Formula, Space group, Case, Functional, Surface energy [J m⁻²]
(111) A15 Mo3Sn surface, Pm-3n, half a plane of Mo termination above Sn, DFT (r2SCAN), 2.49
(001) AgAsIn2S2 surface, I-4m2, half a plane of Ag termination above S, r2SCAN+rVV10, 0.38